First-principles data

tetragonal Cu2AgBaF8 (space group #82) by r²SCAN+U -> states at the Fermi level 0.35 per eV per atom